First-principles data

Compound	System	Functional	Remark	Pressure derivative of the migration barrier, dE_m/dP [Å³]	dE_m/dε for in-plane biaxial strain, (001) plane (ε > 0 in tension) [meV/%]	Smallest signed change in migration barrier per unit tensile strain over all orientations, uniaxial stress along [100] [meV/%]	Upper limit over orientations of the slope of hopping barrier versus tensile strain, uniaxial loading along [100] [meV/%]
rhombohedral AlLaO3	carbon diffusing interstitially, path: the lowest for long-range travel, charge -2	hybrid DFT (HSE06)	rough, as the host's stress is far from linear; a rival form or path lies close; not checked against measurements	4.7	-115	-185	72
alpha-quartz GeO2	diffusion of the Cl_{O}-V_{O} complex, path: the lowest for long-range travel along one line, charge +3	DFT-PBEsol	the pair may not be bound; a rival form or path lies close; depends on the cell's size; not checked against measurements	-19.8	27	-77	73